{"compound": "Mo(C6H6)2 adsorbate on the clean (110) surface of molybdenum", "system": "molecular adsorption, coverage 0.89 nm⁻²", "method": "vdW-DF2", "remark": "partly dissociated, with a bond stretched by over 18%", "minimum Mo–Mo bond length, adsorbate to surface [Å]": 2.55}